DFT results

- α-cristobalite SiO2(101) with 4.9 single silanols per nm², then modified (added HF: 0.6 per nm²), recoil ejection of SiF from the surface, kick along the outward normal to the group SiF as a whole, which has 3 Si-O bonds to the surface and whose Si lies 3.13 Å below the highest atom, 1.63 nm² cell at 0 K: r²SCAN molecular dynamics (remark: not checked against measurements; a weaker kick already tears the group apart; the threshold for a recoil of one of its atoms alone could be quite different) critical recoil energy 27.5 eV, recoil threshold energy normalised by the frozen-atom removal energy 1.69
- a-InGaZnO (In:Ga:Zn = 3:1:2), random O atom, defectless: r²SCAN with half a core hole (remark: such values missed their lab check; a learned potential made the glass) site-averaged O K-edge XANES onset energy (56 sites, 0.25 Mb cross-section criterion, 1 eV broadening, energy scale aligned with the measured ZnO peak) 531.69 eV, minimum O K-edge absorption onset over 56 sites (cross-section threshold 0.25 Mb, 1 eV broadening, calibrated to the measured ZnO peak) 530.67 eV, O K-edge XANES onset energy (maximum across 56 sites, 0.25 Mb cross-section criterion, 1 eV broadening, energy scale aligned with the measured ZnO peak) 533.14 eV, spread (1 s.d.) of the X-ray absorption onset at the oxygen K edge among 56 sites 0.52 eV, O K-edge absorption onset averaged over the 3 sites bonded to 2 In and 1 Ga (0.25 Mb threshold, 1 eV broadening, calibrated to the measured ZnO peak) 531.63 eV, mean O K-edge absorption onset over the 4 sites bonded to 2 In, 1 Ga and 1 Zn (cross-section threshold 0.25 Mb, 1 eV broadening, calibrated to the measured ZnO peak) 531.99 eV
- hydroxylated monoclinic HfO2(001), with 7.6 bridging OH per nm², reaction O-H* + O-AlMe(OiPr)* → (O)2Al(OiPr)* + CH4 (later ligand exchange; following O-H* + AlMe2(OiPr) → O-AlMe(OiPr)* + CH4; the grafted Al is bonded to two O and one OH of the surface), 1.06 nm² cell: transition-state theory on RPBE//r²SCAN+rVV10 (remark: r2SCAN+rVV10 missed its lab check on barriers) common logarithm of the barrier-crossing rate coefficient in s⁻¹ at 100 °C 0.8, common logarithm of the barrier-crossing rate coefficient in s⁻¹ at 200 °C 3.4, common logarithm of the barrier-crossing rate coefficient in s⁻¹ at 300 °C 5.1, common logarithm of the barrier-crossing rate coefficient in s⁻¹ at 400 °C 6.3
- vacant arsenic site near the boundary between the Al$_{2}$O$_{3}$ overlayer and gallium-terminated GaAs(001), 1.7 Å from interface 1 into the GaAs, whose upper (001) face is cation-terminated and abuts Al$_{2}$O$_{3}$: HISS (remark: one site in one model; shallow levels aren't counted; the defect moves or rebonds away from this site; includes a wider rearrangement of the stack; a lower state of another sort isn't counted) lowest-energy charge state with the Fermi level at the GaAs valence band edge 1 e, q (E$_{F}$ at GaAs CBM) -3 e